r²SCAN on HSE06 geometries run on β-Si3N4 (P63/m), Bi on Si's site, charge 0, spin 1/2, about Cs symmetry, nucleus: Si with 4 N at 1.67 to 1.75 Å, 1.67 Å from the atom with the most spin, mean of 2 alike (remark: this charge is never the stable one; the isotropic part lacks core polarization) finished: isotropic ²⁹Si hyperfine coupling a = 8.11 MHz, axial ²⁹Si hyperfine coupling b (A∥ = a + 2b) = -1.02 MHz
r²SCAN on HSE06 geometries run on 4H-silicon carbide, iridium interstitial, 4H polytype, charge 0, spin 1/2, about C1 symmetry, nucleus: Si with 4 C at 1.77 to 1.89 Å, 1.77 Å from the atom with the most spin (remark: the isotropic part lacks core polarization) finished: isotropic ²⁹Si hyperfine coupling a = -22.8 MHz, axial ²⁹Si hyperfine coupling b (A∥ = a + 2b) = -2.86 MHz
PBEsol on HSE06 geometries run on HfSiO4 (I41/amd), F on O's site next to a vacancy of O, charge 0, spin 1/2, about Cs symmetry, nucleus: Si with 2 O at 1.69 Å, with the most spin (remark: this charge is never the stable one; the isotropic part lacks core polarization) finished: isotropic ²⁹Si hyperfine coupling a = -32.3 MHz, axial ²⁹Si hyperfine coupling b (A∥ = a + 2b) = -53.9 MHz
hybrid DFT (HSE06) run on alpha-quartz SiO2 (P3221), Ga on Si's site next to Mg on Si's site, charge 0, spin 1/2, about C1 symmetry, nucleus: Si with 4 O at 1.60 to 1.62 Å, 3.58 Å from the atom with the most spin (remark: the isotropic part lacks core polarization) finished: isotropic ²⁹Si hyperfine coupling a = 0.26 MHz, axial ²⁹Si hyperfine coupling b (A∥ = a + 2b) = -0.30 MHz
DD-PBE0 on HSE06 geometries run on diamond cubic silicon, bismuth–vacancy pair, charge +1, spin 1, about Cs symmetry, nucleus: Si with 4 Si at 2.36 Å, 5.92 Å from the atom with the most spin, mean of 2 alike (remark: the ground state is unsure; the isotropic part lacks core polarization) finished: isotropic ²⁹Si hyperfine coupling a = -4.16 MHz, axial ²⁹Si hyperfine coupling b (A∥ = a + 2b) = -1.15 MHz
hybrid DFT (HSE06) run on diamond (carbon), silicon–vacancy pair, charge +1, spin 1/2, about C2h symmetry, nucleus: Si with 6 C at 1.98 to 2.00 Å, part of the defect, 1.98 Å from the atom with the most spin (remark: the isotropic part lacks core polarization) finished: isotropic ²⁹Si hyperfine coupling a = 105 MHz, axial ²⁹Si hyperfine coupling b (A∥ = a + 2b) = 2.35 MHz
r²SCAN on HSE06 geometries run on hexagonal lanthana, pair made of a silicon atom occupying a lanthanum lattice site and a vacancy on the oxygen sublattice, charge +2, spin 1/2, on the O site with 6 La at a mean 2.73 Å, about Cs symmetry, nucleus: Si with 4 O at 1.65 to 1.68 Å, part of the defect, 6.0 Å from the atom with the most spin (remark: the isotropic part lacks core polarization) finished: isotropic ²⁹Si hyperfine coupling a = 1.05 MHz, axial ²⁹Si hyperfine coupling b (A∥ = a + 2b) = -0.23 MHz
hybrid DFT (HSE06) run on zircon-type ZrSiO₄, pair made of an yttrium atom occupying a zirconium lattice site and the hydrogen interstitial, charge -1, spin 1/2, about C1 symmetry, nucleus: Si with 4 O at 1.59 to 1.68 Å, 3.9 Å from the atom with the most spin (remark: this charge is never the stable one; the isotropic part lacks core polarization) finished: isotropic ²⁹Si hyperfine coupling a = -6.69 MHz, axial ²⁹Si hyperfine coupling b (A∥ = a + 2b) = -0.54 MHz
PBEsol on HSE06 geometries run on zinc-blende gallium arsenide (#216), pair made of gallium on the arsenic site and a silicon atom occupying an arsenic lattice site, charge +1, spin 1, about Cs symmetry, nucleus: Si with 4 Ga at 2.36 to 2.45 Å, part of the defect, 4.05 Å from the atom with the most spin (remark: the ground state is unsure; a mean over unlike nuclei or directions; not a gapped ground state in this method; the isotropic part lacks core polarization) finished: isotropic ²⁹Si hyperfine coupling a = -0.53 MHz, axial ²⁹Si hyperfine coupling b (A∥ = a + 2b) = 0.68 MHz
r²SCAN on HSE06 geometries run on ordered Hf₀.₅Zr₀.₅O₂ (#7), pair made of a silicon atom occupying a hafnium lattice site and a tantalum atom occupying a hafnium lattice site, polar orthorhombic phase, Hf and Zr in alternate (001) planes, charge 0, spin 1/2, about C1 symmetry, nucleus: Si with 4 O at 1.64 to 1.69 Å, part of the defect, 4.16 Å from the atom with the most spin (remark: this charge is never the stable one; the isotropic part lacks core polarization) finished: isotropic ²⁹Si hyperfine coupling a = -0.05 MHz, axial ²⁹Si hyperfine coupling b (A∥ = a + 2b) = -0.18 MHz
hybrid DFT (HSE06) run on zinc-blende Si₀.₅Ge₀.₅, tantalum atom occupying a silicon lattice site, an ordered alloy, charge -1, spin 1, about Td symmetry, nucleus: Si with 4 Ge at 2.39 to 2.40 Å, 7.87 Å from the atom with the most spin, mean of 12 alike (remark: the isotropic part lacks core polarization) finished: isotropic ²⁹Si hyperfine coupling a = -1.29 MHz, axial ²⁹Si hyperfine coupling b (A∥ = a + 2b) = 0.07 MHz
hybrid DFT (HSE06) run on theta-aluminum oxide, pair made of a silicon atom occupying an aluminum lattice site and the hydrogen interstitial, charge +1, spin 1/2, on the Al site with 4 O at a mean 1.77 Å, about C1 symmetry, nucleus: Si with 4 O at 1.66 to 1.70 Å, part of the defect, 1.92 Å from the atom with the most spin (remark: this charge is never the stable one; the isotropic part lacks core polarization) finished: isotropic ²⁹Si hyperfine coupling a = -24.4 MHz, axial ²⁹Si hyperfine coupling b (A∥ = a + 2b) = -10.3 MHz
hybrid DFT (HSE06) run on monoclinic HfO2 (P21/c), Ca on Hf's site next to Si on Hf's site, charge -1, spin 1/2, about C1 symmetry, nucleus: Si with 5 O at 1.67 to 1.84 Å, part of the defect, 1.73 Å from the atom with the most spin (remark: this charge is never the stable one; the isotropic part lacks core polarization) finished: isotropic ²⁹Si hyperfine coupling a = 20.1 MHz, axial ²⁹Si hyperfine coupling b (A∥ = a + 2b) = -0.45 MHz
r²SCAN on HSE06 geometries run on zinc-blende GaP (F-43m), Si on Ga's site next to a vacancy of Ga, charge -1, spin 1/2, about C1 symmetry, nucleus: Si with 4 P at 2.22 to 2.30 Å, part of the defect, 4.54 Å from the atom with the most spin (remark: the isotropic part lacks core polarization) finished: isotropic ²⁹Si hyperfine coupling a = 2.26 MHz, axial ²⁹Si hyperfine coupling b (A∥ = a + 2b) = -0.19 MHz
r²SCAN on HSE06 geometries run on cubic yttria, pair made of a silicon atom occupying an yttrium lattice site and a silicon atom occupying an yttrium lattice site, charge +1, spin 1/2, on the Y site with 6 O at a mean 2.28 Å and the Y site with 6 O at a mean 2.28 Å, about C1 symmetry, nucleus: Si with 4 O at 1.65 to 1.70 Å, part of the defect, 3.63 Å from the atom with the most spin (remark: this charge is never the stable one; the isotropic part lacks core polarization) finished: isotropic ²⁹Si hyperfine coupling a = -2.46 MHz, axial ²⁹Si hyperfine coupling b (A∥ = a + 2b) = -0.17 MHz
DD-PBE0 on HSE06 geometries run on sinoite (disilicon dinitride oxide), pair made of a carbon atom occupying a nitrogen lattice site and a phosphorus atom occupying a silicon lattice site, charge -1, spin 1/2, about C1 symmetry, nucleus: Si with 1 O at 1.63 Å and 3 N at 1.73 to 1.75 Å, 2.99 Å from the atom with the most spin (remark: this charge is never the stable one; the isotropic part lacks core polarization) finished: isotropic ²⁹Si hyperfine coupling a = 7.37 MHz, axial ²⁹Si hyperfine coupling b (A∥ = a + 2b) = -1.07 MHz